Calculated properties

DFT (r2SCAN) run on Zr6ON (R32) finished: density = 6.61 g/cm³, energy above competing phases = 6 meV/atom, cohesive energy = 6.50 eV/atom, states at Fermi level = 0.72 per eV per atom
r²SCAN+rVV10 run on orthorhombic CaHfO3 finished: density = 7.03 g/cm³, energy above competing phases = -38 meV/atom, cohesive energy = 7.20 eV/atom
r²SCAN+rVV10 run on CuHgCdTe3 (C2/m) finished: density = 7.02 g/cm³, cohesive energy = 2.43 eV/atom, states at Fermi level = 0.408 per eV per atom
DFT (r2SCAN) run on BaNi5Ga3 (P4/mmm) finished: density = 7.46 g/cm³, energy above competing phases = 61 meV/atom, cohesive energy = 4.05 eV/atom, states at Fermi level = 0.70 per eV per atom
r²SCAN+rVV10 run on Ga4SbAs3 (I-42m) finished: density = 5.43 g/cm³, cohesive energy = 3.38 eV/atom
DFT (r2SCAN) run on CoRh2 (P-6m2) finished: density = 11.27 g/cm³, cohesive energy = 5.16 eV/atom, states at Fermi level = 0.792 per eV per atom
HSE06+D3 run on Ba3Sn(PF6)8 (Amm2) finished: density = 3.11 g/cm³, energy above competing phases = 23 meV/atom
DFT (r2SCAN) run on Pd16S7 (I-43m) finished: density = 8.82 g/cm³, energy above competing phases = -3 meV/atom, cohesive energy = 4.07 eV/atom, states at Fermi level = 0.68 per eV per atom
DFT (r2SCAN) run on Li4TaN3 (Ibca) finished: density = 5.00 g/cm³, energy above competing phases = -32 meV/atom, cohesive energy = 4.63 eV/atom
DFT (r2SCAN) run on TlSr2OsMo2O12 (C2/c) finished: density = 5.67 g/cm³, energy above competing phases = 23 meV/atom, cohesive energy = 5.46 eV/atom
DFT (r2SCAN) run on CaTe2O5 (Pbcn) finished: density = 4.46 g/cm³, energy above competing phases = 28 meV/atom, cohesive energy = 4.33 eV/atom
DFT (r2SCAN) run on La11Cr4ThN20 (P4) finished: density = 7.01 g/cm³, energy above competing phases = 9 meV/atom, cohesive energy = 5.83 eV/atom, states at Fermi level = 0.21 per eV per atom
r²SCAN+D4 run on GeSb8Te (Cm) finished: density = 6.45 g/cm³, energy above competing phases = 35 meV/atom, states at Fermi level = 0.04 per eV per atom
DFT (r2SCAN) run on VZn2Ga (P4/mmm) finished: density = 7.50 g/cm³, cohesive energy = 2.78 eV/atom, states at Fermi level = 0.238 per eV per atom
DFT (r2SCAN) run on TiTa2Au2C2 (R-3m) finished: density = 14.02 g/cm³, energy above competing phases = 17 meV/atom, cohesive energy = 6.67 eV/atom, states at Fermi level = 0.34 per eV per atom
DFT (r2SCAN) run on Y3AgO6 (P-1) finished: density = 5.79 g/cm³, energy above competing phases = -9 meV/atom, cohesive energy = 6.18 eV/atom
DFT (r2SCAN) run on LaNi2Ge2 (I4/mmm) finished: density = 7.70 g/cm³, energy above competing phases = -26 meV/atom, cohesive energy = 4.90 eV/atom, states at Fermi level = 0.79 per eV per atom
r²SCAN+rVV10 run on Mg2Zr3Sb3 (P63/mcm) finished: density = 6.52 g/cm³, energy above competing phases = 233 meV/atom, cohesive energy = 4.21 eV/atom, states at Fermi level = 0.71 per eV per atom
r²SCAN+rVV10 run on NaLi2Ba3Lu2YO9 (C2221) finished: density = 6.59 g/cm³, energy above competing phases = 66 meV/atom, cohesive energy = 5.81 eV/atom
DFT (r2SCAN) run on CuInTiS4 (Imma) finished: density = 4.33 g/cm³, energy above competing phases = 25 meV/atom, cohesive energy = 4.24 eV/atom
DFT (r2SCAN) run on La5Ni2Pd2In (P2/m) finished: density = 7.52 g/cm³, energy above competing phases = 38 meV/atom, cohesive energy = 4.50 eV/atom, states at Fermi level = 0.81 per eV per atom
r²SCAN+rVV10 run on Zn35PtTe36 (Pmm2) finished: density = 5.82 g/cm³, energy above competing phases = 28 meV/atom, cohesive energy = 2.66 eV/atom, states at Fermi level = 0.08 per eV per atom
DFT (r2SCAN) run on CaZrP2 (R-3m) finished: density = 3.77 g/cm³, energy above competing phases = -62 meV/atom, cohesive energy = 5.12 eV/atom, states at Fermi level = 0.11 per eV per atom
DFT (r2SCAN) run on Pb15Zr16PoO48 (P1) finished: density = 7.90 g/cm³, energy above competing phases = 61 meV/atom, cohesive energy = 6.07 eV/atom
DFT (r2SCAN) run on NiPd2Si3 (Pnma) finished: density = 7.12 g/cm³, energy above competing phases = 36 meV/atom, states at Fermi level = 0.26 per eV per atom
DFT (r2SCAN) run on Sc6Ti20WC26 (Fm-3m) finished: density = 5.00 g/cm³, energy above competing phases = 40 meV/atom, cohesive energy = 6.96 eV/atom, states at Fermi level = 0.12 per eV per atom
DFT (r2SCAN) run on RbSrB3O6 (C2221) finished: density = 2.77 g/cm³, energy above competing phases = 81 meV/atom, cohesive energy = 6.14 eV/atom
DFT (r2SCAN) run on Ho4Se (Pbcm) finished: density = 8.60 g/cm³
DFT (r2SCAN) run on Ba9Sc2Hf6O23F2 (I4/mmm) finished: density = 7.32 g/cm³, energy above competing phases = 19 meV/atom, cohesive energy = 6.77 eV/atom
r²SCAN+rVV10 run on RbKLi2O2 (Pcca) finished: density = 3.13 g/cm³, energy above competing phases = 4 meV/atom, cohesive energy = 3.37 eV/atom
DFT (r2SCAN) run on Ta18W12TlIn5 (Pmm2) finished: density = 15.32 g/cm³, energy above competing phases = 31 meV/atom, cohesive energy = 7.07 eV/atom, states at Fermi level = 0.77 per eV per atom
DFT (r2SCAN) run on BaCu6Si2 (Cmcm) finished: density = 6.58 g/cm³, cohesive energy = 3.99 eV/atom, states at Fermi level = 0.292 per eV per atom